* Ge5Si2C [Cmm2, orthorhombic], neutral germanium vacancy (VGe) (site 3 of 3), 32-atom cell: r2SCAN+SOC mean density of states in a window of roughly ±0.4 eV centred on E_F 0.224 states/eV per atom
* PdCs2S2(010) [Immm, orthorhombic], 7.4 Å film: PBEsol+DMFT largest screened d-shell local moment in the paramagnetic phase 0.000 μ_B, largest unscreened (instantaneous) d-shell local moment 0.786 μ_B
* Cu3CoYMg [R3m, rhombohedral]: PBEsol ΔE_f -0.2 eV atom⁻¹
* A15 AuV3: optB88-vdW mean density of states in a window of roughly ±0.4 eV centred on E_F 1.421 states/eV per atom
* GaAlCa2O5 [P1, triclinic]: PBEsol mixing energy relative to Ca2Ga2O5 and Ca2Al2O5 in the Ima2 structure 1.792 meV per atom
* Cu4ICl3 [P-43m]: r2SCAN density 4.787 g/cm3, average nearest-neighbor distance 2.371 Å, unit-cell edge length a 5.530 Å, I–neighbour distance averaged over the 4 closest atoms 2.567 Å, Cl–neighbour distance averaged over the 4 closest atoms 2.343 Å
* Sn3ZrSe8 [P-1, triclinic], sulfur-for-selenium substitution (SSe) (site 1 of 4), 1 in 16: r2SCAN+rVV10 substitutional energy -0.3 eV
* PbCdAs2 [I-42d, tetragonal], neutral arsenic vacancy (VAs), 32-atom cell, from the pure elements: LDA (remark: doubtful: it includes the strain energy of another functional's geometry) formation energy 1.0 eV
* Li2CdSb [Fm-3m], (110) surface, 9.5 Å film: PBEsol surface energy γ 0.5 J/m2
* Te2As2S [P-1, triclinic], 2D form, 1 layer: mBEEF (remark: doubtful: it includes the strain energy of another functional's geometry) ΔE_f 0.0 eV atom⁻¹
* CaNi2P2O8 [R-3], Ba substituting for Ca, 1 in 4: HSE06 calculated largest E_g near the Fermi energy 5.592 eV, calculated E_LUMO − E_HOMO 5.592 eV, net spin magnetisation per cell 0.000 μ_B, maximum local spin moment 1.757 μ_B
* Zr2Ti3CrN6 [P-1], Hf substituting for Zr, 1 in 4: PBEsol+DMFT largest screened d-shell local moment in the paramagnetic phase 2.062 μ_B, largest unscreened (instantaneous) d-shell local moment 2.547 μ_B
* ordered YTe0.5S0.5(11-20) [P63/mmc, hexagonal], 4.0 Å film: LDA electron work function 3.9 eV
* GaIn5P2Sb4 [Pmm2, orthorhombic], magnesium-for-indium substitution (MgIn) (site 4 of 5), 1 in 10: LDA (remark: doubtful) net spin magnetisation per cell 0.000 μ_B, maximum local spin moment 0.000 μ_B
* NbIr [P4/mmm], Sc substituting for Nb, 1 in 16: HSE06 substitutional energy -0.4 eV
* Hf3PdNi2Al3 [P-62m], (10-10) surface, 12.0 Å film: r2SCAN mean density of states in a window of roughly ±0.2 eV centred on E_F 0.520 states/eV per atom